Simulation summary

formula  symmetry  functional  calculated Kane energy of the transition across the least direct gap [eV]
Sr<sub>3</sub>GeO<sub>5</sub>  I4cm  r2SCAN  0.76
AlInSe<sub>3</sub>  P6<sub>1</sub>  r2SCAN+rVV10  1.78